## Pt2Co (C2/m)
r2SCAN meta-GGA results
energy of formation: -0.09 eV per atom